Simulation summary

Calculations on the reaction Mo(CH3C(CH2)(CH3)N)((CH3)3CN)(N(CH3)2)2* → Mo((CH3)3CN)(N(CH3)2)2* + CH3C(CH2)(CH3)N* on Mo(111) with rev-vdW-DF2 (remark: this method missed its lab check; further bonds break past the saddle) yield a reaction barrier measured from the adsorbed reactant of 0.24 eV.
Calculations on a slab model of the orthorhombic Pca21 HfO2 (001) surface (free-standing, 8 cation layers) (polar along c, F⁻ addition (positive face) paired with O-to-F exchange (negative face), 1 of each per cell, in-plane area 26 Å²) with one-shot HSE06 on r²SCAN+rVV10 orbitals and geometries (remark: this method missed its lab check; the k-mesh can miss a band edge) yield an ionisation energy from the bulk band edge (polarisation's positive face) of 7.60 eV and an ionization energy (IE) from the bulk VBM at the face with negative polarization charge of 8.37 eV.
With DFT-HSE06, we obtain for AlN (wurtzite), Zn content 16.7% and Ti content 16.7% of cation sites (unstressed single-domain crystal, disorder represented by a single Al32Zn8Ti8N48 quasirandom cell) (remark: the same calculation in r2SCAN+rVV10 missed its lab check) a piezoelectric modulus d33 of 7.8 pm/V, a piezoelectric modulus d31 of -3.0 pm/V, a piezoelectric modulus d15 of -2.2 pm/V and a d33,f (clamped film, along c) of 5.30 pm/V.
With DFT-HSE06, we obtain for F on O's site next to interstitial H in theta-Al2O3 (space group C2/m) (in its lowest form at each charge) (remark: not checked against measurements) a (0/2-) defect level above the top of the valence band of 6.55 eV, a pressure coefficient of ε(0/-2) − EV of 15 meV/GPa and a pressure dependence of the (0/-2) level depth below EC, d(EC − ET)/dP of 30 meV/GPa.
Calculations on the reaction SiHCH3* → CH3* + SiH* on Si-terminated Mo3Si(110) with harmonic transition-state theory on RPBE//rev-vdW-DF2 yield a 200 °C forward rate constant, log10(k/s⁻¹) of -0.7, a 300 °C forward rate constant, log10(k/s⁻¹) of 1.6, a 400 °C forward rate constant, log10(k/s⁻¹) of 3.2 and a log10 kb (s⁻¹ per site, unit coverages) at 300 °C of 4.4.
With DFT-r2SCAN, we obtain for Ti substituting for Al at the non-ground-state (metastable) Σ5 (310)[001] symmetric tilt boundary in θ-CuAl2 (most stable solute configuration, Γ = 1/0.91 atoms/nm²) a smallest Ti-Al spacing around the Ti solute of 2.72 Å, a smallest Ti-Cu spacing around the Ti solute of 2.85 Å and a V_Vor(Ti solute) of 17.0 Å3.
Calculations on the bound H–vacancy pair, with the vacancy on the C site, in ditungsten carbide (space group P-31m, No. 162) (lowest-energy C site, H coordinated by 6 W, vacancy formation energy included, H referenced to H2 gas and C to the pure element) with r²SCAN+rVV10 on rescaled r²SCAN geometries (remark: not checked against measurements) yield a solution energy without ZPE correction of 0.16 eV and a dissolution energy with r2SCAN zero-point correction of 0.17 eV.
With HSE06 on r²SCAN geometries, we obtain for an In atom (neighbours O at 2.08, 2.17, 2.23 and 2.24 Å; H at 1.87 Å; nearest metal Zn at 3.32 Å; 1.87 Å from the defect) at an O vacancy holding one H (charge +1; as H on metal; the missing O was bonded to 2 In and 1 Ga; nearest metals In at 2.1 Å, In at 2.4 Å, Zn at 2.6 Å, Ga at 2.7 Å and Zn at 3.1 Å) in amorphous 2:1:1 indium-gallium-zinc oxide (remark: such values missed their lab check, which had only other elements; a learned potential made the glass) a ¹¹⁵In nuclear quadrupole coupling constant (C_Q) of 381 MHz and an asymmetry ηQ of the quadrupole coupling tensor of 0.75.
Calculations on SrHfO3 with the perovskite structure (single-domain P21/m film, (001) orientation, biaxial strain of -2%, a ≤ b in pseudocubic notation, fixed cell at 0 K) with DFT-PBEsol (remark: not checked against measurements) yield a mean zero-frequency dielectric permittivity ε(0) of 28.2, an out-of-plane ε(0) of 35.3, a static κ along the a axis of 24.0, a zero-frequency dielectric constant for E ∥ b of 25.5 and a static dielectric constant along c of 35.3.
Calculations on the gas-phase dissociation SiCl2(NMe2) → SiCl(NMe2) + Cl with r²SCAN-D4//ωB97X-D3(BJ) (remark: not checked against measurements) yield a bond dissociation energy (BDE) at 0 K of 2.95 eV.
Calculations on wurtzite Al0.75Sc0.25N with La on 8.33% of the cation sites ((0001) film at -2% biaxial strain, one quasi-random Al32Sc12La4N48 cell) with r²SCAN+rVV10 (remark: this method missed its lab check) yield a k_t² of 10.1 %.
Calculations on an O atom (bonded to 1 In, 1 Ga and 1 Zn; 2.29 Å from the defect) at interstitial H (charge +1; as a hydroxyl; nearest metals In at 2.6 Å, In at 2.8 Å, In at 2.9 Å, In at 3.0 Å and Ga at 3.1 Å) in amorphous 2:2:1 indium-gallium-zinc oxide with DFT-r2SCAN (remark: not checked against measurements; a learned potential made the glass; without the cell's charged background, about 0.2 eV higher per unit of positive charge; with the core hole its sign may differ) yield a ΔEB(O 1s, initial state) with respect to the pristine-film O average of 0.22 eV and an initial-state contribution to the O 1s binding energy shift, referenced to the same atom with no defect present of 0.25 eV.
Calculations on hcp osmium (r2SCAN lattice parameters and atomic positions) with r²SCAN+SOC + Boltzmann transport with a constant mean free path (remark: not checked against measurements) yield a relative resistivity change in a transverse magnetic field (orbital effect, averaged over three axes, B times mean free path of 100 T nm) of 0.23 %, a relative resistivity change in a transverse magnetic field (orbital effect, averaged over three axes, B times mean free path of 1000 T nm) of 9.7 %, a longitudinal Lorentz-force magnetoresistance Δρ/ρ0 (three-axis mean, B × mean free path = 100 T nm) of 0.044 % and a longitudinal Lorentz-force magnetoresistance Δρ/ρ0 (three-axis mean, B × mean free path = 1000 T nm) of 2.1 %.
With r²SCAN+rVV10, we obtain for the band of the bend of GeH bonded to three Si (2 modes per cell) at the reacting site after the step Cl* + H* → HCl(g) (with one atom from each of two neighbouring top atoms that aren't dimerised (SiH-Cl and GeH-H); each site atom also has an outer H) on otherwise hydrogen-saturated 2×1 silicon (001) surface (in-plane cell area of 2.4 nm²) (remark: not checked against measurements; this method's intensities are noisy on Si and Ge, and weak ones by twofold or more; the product may have lower forms) a per-cell infrared absorption intensity for light polarized normal to the surface of 0.2 km/mol.
Calculations on Cu(hfac)(cod) adsorbed on Cu(111) (cod: 1,5-cyclooctadiene, hfac: hexafluoroacetylacetonate) with optB88-vdW//rev-vdW-DF2 (remark: the same calculation in rev-vdW-DF2 missed its lab check; some starts fell apart, so it may be short-lived) yield a binding energy to the surface (negative if bound) of -1.35 eV and a formation energy w.r.t. Cu(s) + CH4(g) + H2O(g) + HF(g) + H2(g) of 16.21 eV.
With r²SCAN+rVV10//rev-vdW-DF2, we obtain for the reaction Ta(N(CH3)2)5(g) + Si2H6(g) → TaSi2(s) + 5 CH3NCH2(g) + 11/2 H2(g) (remark: this method missed its lab check, putting depositions too far uphill) a reaction energy (electronic) of 5.88 eV, a free energy change of the reaction at 200 °C, 1 bar of each gas of -0.76 eV, a free energy change of the reaction at 300 °C, 1 bar of each gas of -1.93 eV and a free energy change of the reaction at 400 °C, 1 bar of each gas of -3.12 eV.
With ωB97M-V//ωB97X-D3(BJ), we obtain for the gas-phase dissociative ionization e⁻ + Ru(allyl)(CO)2 → Ru(CO)2 + allyl⁺ + 2 e⁻ (remark: not checked against measurements) a 0 K thermochemical threshold energy of 11.23 eV.
Calculations on a titanium-on-beryllium substitution in α-beryllium oxide with DFT-HSE06 (remark: a further charge may be stable; this method missed its lab check) yield an upper limit of the stable charge-state range of 2 e and a lowest stable net charge of -4 e.
Calculations on the chlorine interstitial in cubic diamond (carbon) (-1 charge state, 1 × 10²⁰ defects per cm³, excluding phonon scattering by free carriers) with HSE06 (partly with r²SCAN force constants) + T-matrix and Boltzmann transport (remark: the same calculation in r2SCAN missed its lab check on dopants that give free carriers; from a small supercell, whose images affect the defect strongly) yield a 200 K lattice thermal conductivity of 1350 W/(m·K), a 400 K lattice thermal conductivity of 519 W/(m·K) and a 600 K lattice thermal conductivity of 422 W/(m·K).
With a collision-limit estimate on PBE0-D3(BJ), we obtain for the gas-phase reaction GaH2(CF3) → GaH2 + CF3 (remark: not checked against measurements) an upper-bound log10 k(p→∞) at 200 °C, with k in s⁻¹ of -14.5, an upper-bound log10 k(p→∞) at 300 °C, with k in s⁻¹ of -8.9 and an upper-bound log10 k(p→∞) at 400 °C, with k in s⁻¹ of -5.0.
With DFT-HSE06, we obtain for the vanadium substitutional V_Zr in free-standing ML 1T-ZrS2 (remark: a hybrid suits the metal reservoir poorly; not checked against measurements) a formation energy when neutral (from bcc V and hcp Zr) of 2.62 eV.
With ωB97M-V//PBE0-D3(BJ), we obtain for the gas-phase reaction ZnF2 → ZnF + F a ΔH_diss(298 K) of the bond of 498.6 kJ/mol, a Gibbs free energy change of the reaction at 298 K and 1 bar of 457 kJ/mol, a Gibbs free energy change of the reaction at 500 K and 1 bar of 429 kJ/mol and a Gibbs free energy change of the reaction at 700 K and 1 bar of 400 kJ/mol.
Calculations on a Mo atom (in Cl2MoO; bonded to O and 2 Cl, and to 2 Co of the surface) of reacted MoOCl4 (split into Cl2MoO (on Co) and 2 × Cl (on Co)) on bare Co(0001) (coverage 1.19 per nm²) with r²SCAN+rVV10 (remark: other products may be lower) yield a r(Mo-O) of 1.81 Å, a smallest bond length d(Mo–Cl) of 2.27 Å, a d_max(Mo–Cl) of 2.35 Å, a shortest Mo(adsorbate)–Co(surface) bond length of 2.22 Å, a d_max(Mo–Co) to the surface of 2.74 Å and a height relative to the topmost heavy atom of the surface before adsorption of 2.0 Å.
Calculations on the aqueous cleavage of the Si-Cl bond of Si(OSiH3)3-Cl (a cluster model of SiO2 with leftover Cl) by water (in neat water with 3 additional explicit waters, direct route without adduct formation) with ωB97M-V/SMD//B3LYP-D4 (remark: this method missed its lab check) yield a Gibbs free energy of the reactant complex relative to the separated reactants at 25 °C of 25.8 kJ/mol, a Gibbs free energy of the transition state (Si–O formation, Si–Cl cleavage, 2 H transfers) relative to the separated reactants at 25 °C of 46.3 kJ/mol and a relative Gibbs energy of the post-reaction complex (25 °C, separated reactants as zero) of -10.7 kJ/mol.